Simulation summary

Crystal  Space group  Case  expt.  Theory  Calculated band gap [eV]
cubic Au4PdY  F-43m, #216  -  -  hybrid DFT (HSE06)  0.00
C3H6N8O6  P-1  -  -  DFT (LDA)  1.79
trigonal Pt3S2Se2Te2  P3m1, #156  -1.5% uniaxial strain along [11-20]  -  r2SCAN+rVV10  0.00
Ba2Pd6GaAs  R-3m  -1.5% uniaxial strain along [0001]  -  DFT-PBEsol  0.00
Re5Al  Cmmm  -  -  hybrid DFT (HSE06)  0.00
orthorhombic ZnCu  Pmmn, #59  -  ZnCu (Pm-3m): band gap = 0 eV (metallic, no gap)  WC  0.00
monoclinic YS2  C2/m, #12  -  -  hybrid DFT (HSE06)  2.87
triclinic AlGa2B2As5  P1, #1  Cm order with 42% unlike pairs  -  hybrid DFT (HSE06)  1.19